We ran G0W0@ωB97X-D3(BJ)//ωB97X-D3(BJ) on gaseous Mo(PhEt) (name: (ethylbenzene)molybdenum) (remark: not checked against measurements) and found that its ionization energy of occupied level 19, counted from the highest, degenerate levels grouped is 20.3 eV, its ionization energy of occupied level 20, counted from the highest, degenerate levels grouped is 22.8 eV, its ionization energy of occupied level 21, counted from the highest, degenerate levels grouped is 24.3 eV and its ionization energy of occupied level 22, counted from the highest, degenerate levels grouped is 25.7 eV.
We ran G0W0@ωB97X-D3(BJ)//ωB97X-D3(BJ) on gaseous RuCl(CO)4 (name: tetracarbonylchlororuthenium) (remark: not checked against measurements) and found that its ionization energy of occupied level 19, counted from the highest, degenerate levels grouped is 20.0 eV, its ionization energy of occupied level 20, counted from the highest, degenerate levels grouped is 23.2 eV and its ionization energy of occupied level 21, counted from the highest, degenerate levels grouped is 35.8 eV.
We ran G0W0@ωB97X-D3(BJ)//ωB97X-D3(BJ) on gaseous Ir(Me-amd) (name: (N,N'-dimethylacetamidinato)iridium) (remark: not checked against measurements) and found that its ionization energy of occupied level 19, counted from the highest, degenerate levels grouped is 29.4 eV.
We ran G0W0@ωB97X-D3(BJ)//ωB97X-D3(BJ) on gaseous CoCp(PH3) (name: (cyclopentadienyl)(phosphine)cobalt) (remark: not checked against measurements) and found that its ionization energy of occupied level 19, counted from the highest, degenerate levels grouped is 14.2 eV, its ionization energy of occupied level 20, counted from the highest, degenerate levels grouped is 14.2 eV, its ionization energy of occupied level 21, counted from the highest, degenerate levels grouped is 17.0 eV, its ionization energy of occupied level 22, counted from the highest, degenerate levels grouped is 17.4 eV, its ionization energy of occupied level 23, counted from the highest, degenerate levels grouped is 21.5 eV and its ionization energy of occupied level 24, counted from the highest, degenerate levels grouped is 21.9 eV.
We ran G0W0@ωB97X-D3(BJ)//ωB97X-D3(BJ) on gaseous CoOF2 (name: difluorooxocobalt) (remark: not checked against measurements) and found that its ionization energy of occupied level 19, counted from the highest, degenerate levels grouped is 30.0 eV, its ionization energy of occupied level 20, counted from the highest, degenerate levels grouped is 31.7 eV and its ionization energy of occupied level 21, counted from the highest, degenerate levels grouped is 36.3 eV.
When gaseous MoCl4(NMe2) (name: tetrachloro(dimethylamido)molybdenum) is calculated with G0W0@ωB97X-D3(BJ)//ωB97X-D3(BJ) (remark: not checked against measurements), the ionization energy of occupied level 19, counted from the highest, degenerate levels grouped is 21.5 eV, the ionization energy of occupied level 20, counted from the highest, degenerate levels grouped is 24.2 eV, the ionization energy of occupied level 21, counted from the highest, degenerate levels grouped is 24.2 eV, the ionization energy of occupied level 22, counted from the highest, degenerate levels grouped is 24.8 eV and the ionization energy of occupied level 23, counted from the highest, degenerate levels grouped is 29.1 eV.
When gaseous Cu(OH)(dmap) (name: (1-dimethylamino-2-propoxo)(hydroxo)copper) is calculated with G0W0@ωB97X-D3(BJ)//ωB97X-D3(BJ) (remark: not checked against measurements), the ionization energy of occupied level 19, counted from the highest, degenerate levels grouped is 12.9 eV, the ionization energy of occupied level 20, counted from the highest, degenerate levels grouped is 13.3 eV, the ionization energy of occupied level 21, counted from the highest, degenerate levels grouped is 13.4 eV, the ionization energy of occupied level 22, counted from the highest, degenerate levels grouped is 13.5 eV, the ionization energy of occupied level 23, counted from the highest, degenerate levels grouped is 13.6 eV and the ionization energy of occupied level 24, counted from the highest, degenerate levels grouped is 13.6 eV.
When gaseous InMe(NiPr2) (name: (diisopropylamido)(methyl)indium) is calculated with G0W0@ωB97X-D3(BJ)//ωB97X-D3(BJ) (remark: not checked against measurements), the ionization energy of occupied level 19, counted from the highest, degenerate levels grouped is 19.1 eV, the ionization energy of occupied level 20, counted from the highest, degenerate levels grouped is 21.5 eV, the ionization energy of occupied level 21, counted from the highest, degenerate levels grouped is 22.1 eV, the ionization energy of occupied level 22, counted from the highest, degenerate levels grouped is 22.5 eV, the ionization energy of occupied level 23, counted from the highest, degenerate levels grouped is 23.7 eV and the ionization energy of occupied level 24, counted from the highest, degenerate levels grouped is 23.8 eV.